* kesterite Cu2ZnSnS4, missing Sn atom (VSn): r2SCAN with HSE06 band edges no. of unpaired e⁻ (charge +2) 0.00, no. of unpaired e⁻ (charge +1) 1, no. of unpaired e⁻ (charge 0) 0.00, no. of unpaired e⁻ (charge -2) 2
* InAl7N8 (Cm), missing Al atom (VAl), Wyckoff position 2a (0.09, 0, 0.67): r2SCAN with HSE06 band edges no. of unpaired e⁻ (charge -2) 1, no. of unpaired e⁻ (charge -3) 0.00
* Sc2Te3 (Fddd), Fe dopant on a Sc site (FeSc), Wyckoff position 16g (0.12, 0.12, 0.04): r2SCAN+rVV10 with HSE06 band edges no. of unpaired e⁻ (charge 0) 5, no. of unpaired e⁻ (charge -1) 4
* GaAlP2 (P-4m2), missing Al atom (VAl): r2SCAN with HSE06 band edges (remark: further charges may be stable) no. of unpaired e⁻ (charge +3) 0.00, no. of unpaired e⁻ (charge +1) 0.00, no. of unpaired e⁻ (charge -1) 2, no. of unpaired e⁻ (charge -2) 1, no. of unpaired e⁻ (charge -3) 0.00